## Hf₂NiZnN [P4/nmm], (100) surface, 13.6 Å thin film
DFT (r2SCAN) results
WF: 3.78 eV

## Mg5Pt3 [I4/mcm], (101) surface, 4.7 Å film
DFT (LDA) results
WF: 3.54 eV